DFT results

Formula	Space group	Case	Functional	Remark	Typical dNN(Co–Co) [Å]	Typical dNN(Co→Si) [Å]	Typical dNN(Si–Si) [Å]
cobalt disilicide (CoSi2)	Fm-3m	chemical (antisite) disorder, long-range order parameter 0.50, where 1 is ordered and 0 random, begun with parallel moments	DFT (PBEsol)	the lattice partly rebuilt itself on relaxing; a cell changed shape, which a film might not allow; not fully relaxed	2.53	2.23	2.45